## strontium cyanamide (space group I4/mcm)
r2SCAN, of the electrons alone, at long wavelengths results
index of refraction (n): 1.894
optical anisotropy Δn: 0.224

## AsBiCa<sub>6</sub>N<sub>2</sub> (space group Fm-3m)
r2SCAN, of the electrons alone, at long wavelengths results
index of refraction (n): 2.941
optical anisotropy Δn: 0.000